| Compound | System | Functional | Remark | Local s spin magnetization inside the PAW sphere [electrons] | p spin population ρp inside the atom's PAW sphere [electrons] |
|---|---|---|---|---|---|
| InGaZnO4 (amorphous, quench rate = 270 K/ps) | O atom (neighbours Zn at 1.88 Å (which has 4 O), Zn at 1.99 Å (5 O), In at 2.09 Å (6 O), In at 2.21 Å (6 O); 2.34 Å from the defect) at interstitial H (charge 0; as H on metal; nearest metals Zn at 1.8 Å, Ga at 2.0 Å, Zn at 2.7 Å, In at 3.1 Å and Ga at 3.1 Å) | HSE06 on r2SCAN geometries | a learned potential made the glass; the structure isn't a minimum in HSE06; this form is never the stable one in HSE06 | 0.004 | 0.089 |